Simulation summary

r2SCAN+rVV10 run on a 6-layer stack of WSe2 in AbA BcB AbA BcB CaC BcB stacking, sites lettered from the bottom, anions in capitals (remark: not checked against measurements) finished: layer 5 character of the conduction-band minimum (bottom layer = 1) = 8 %, layer 6 character of the conduction-band minimum (bottom layer = 1) = 2 %
r2SCAN+rVV10 run on a 6-layer stack of MoS2 in AbA BcB AbA CaC AbA BcB stacking, sites lettered from the bottom, anions in capitals (remark: not checked against measurements) finished: layer 5 character of the conduction-band minimum (bottom layer = 1) = 0.00 %, layer 6 character of the conduction-band minimum (bottom layer = 1) = 0.00 %
rev-vdW-DF2 with spin-orbit coupling run on 6-layer stack of BN in Ab Bc Ca Bc Ca Ab stacking, stacking notation starts at the bottom, capitals mark anions (remark: not checked against measurements) finished: layer 5 character of the conduction-band minimum (bottom layer = 1) = 35 %, layer 6 character of the conduction-band minimum (bottom layer = 1) = 34 %